First-principles data

ordered In0.5Al0.5Sn [P4/mmm]
functional: r2SCAN
cell volume per atom: 25 Å³/atom

Tm4Ir7Ge6 [Im-3m]
functional: r2SCAN
CIELAB lightness: 75
redness (a*): -2
CIE b*: -3
colour coordinate C* (CIELAB): 3

WMo6Cr [P4/mmm]
functional: r2SCAN
unscreened Drude ħω_p: 5.39 eV
ħω of the lowest plasmon: 10.97 eV
total solar absorptance of an opaque surface: 34 %
T_lum (film thickness 10 nm): 13 %
spectral width of the indefinite-permittivity range: 0.00 eV
mean imaginary part of the interband dielectric function from 800 to 2500 nm: 67

ordered V3Sn0.5Si0.5 [Pm-3]
functional: r2SCAN
Si 3p orbital occupancy per atom: 3.2
occupied Si 3p band centre relative to EF: -3.45 eV

Mg3Pt2Zn4 [P-3m1]
functional: r2SCAN
real part of the relative permittivity at 633 nm: -9.3
optical dielectric constant (imaginary part, 633 nm): 4.8

TlBiP2S6 [P21]
functional: r2SCAN
compression modulus: 18 GPa

Cs3PdCl6 [P21/c]
functional: r2SCAN+rVV10
average QTAIM atomic volume of Cs: 38.4 Å^3
average QTAIM atomic volume of Pd: 14.0 Å^3
average QTAIM atomic volume of Cl: 33.1 Å^3

HfZrO [P21/c]
functional: r2SCAN
ε″ (interband, 0.5 eV): 35
ε″ (interband, 0.75 eV): 28
ε″ (interband, 1 eV): 29
ε″ (interband, 1.25 eV): 20
ε″ (interband, 1.5 eV): 18
ε″ (interband, 2 eV): 16

VN3S2Cl2 [P-1]
functional: r2SCAN+rVV10
ΔHf: -0.4 eV per atom

Ca4Sb2Te [I-42d]
functional: HSE06
theoretical minimum vertical gap between the valence and conduction bands: 2.08 eV
theoretical energy gap including spin-orbit interaction: 1.66 eV
theoretical direct gap Eg,dir with spin-orbit coupling included: 1.87 eV

ScZn3 [Pnma]
functional: r2SCAN
CIELAB lightness: 81
redness (a*): -2
CIE b*: 6
colour coordinate C* (CIELAB): 6

SrIn2I4 [C2/m]
functional: r2SCAN+rVV10
electron effective mass m*: 0.53 m0

Fr2ZnF6 [Fm-3m]
functional: r2SCAN
nearest-neighbour Zn–F distance: 1.88 Å
nearest-neighbour Fr–F distance: 3.27 Å

KCuVCl5 [C2/c]
functional: r2SCAN+U
electron effective mass along b: 3.0 m0
effective mass of electrons at an angle of 5° to the crystallographic a axis: 6.5 m0
me* at 5° from the ab-plane normal: 10 m0

Y4PdAg2Ga [R-3m]
functional: r2SCAN
average QTAIM atomic volume of Y: 16.7 Å^3
average QTAIM atomic volume of Pd: 30.5 Å^3
average QTAIM atomic volume of Ag: 28.4 Å^3
average QTAIM atomic volume of Ga: 29.3 Å^3

Y5Co2Sn [I4/mcm]
functional: r2SCAN
Co spin moment magnitude (with SOC): 1.40 μ_B